| Crystal | Case | Theory | Remark | I$_{IR}$ per cell (E ⊥ surface) [km/mol] |
|---|---|---|---|---|
| α-cristobalite SiO2(101) with 4.9 single silanols per nm² | band of the Si-O stretch of OH bonded to Si (mixed with the motion of the slab's own bonds; bend of OH bonded to Si; the higher in wavenumber of 2 such; 6 modes per cell) at the reacting site after the step Hf-O-H* + ZrCl4 → Hf-O-ZrCl3* + HCl (earlier: HfCl4 binds at O-H and loses Cl as HCl, then H2O replaces the grafted group's Cl with OH, releasing HCl (three times)), 1.6 nm² cell | rev-vdW-DF2 | not checked against measurements; the product may have lower forms | 67 |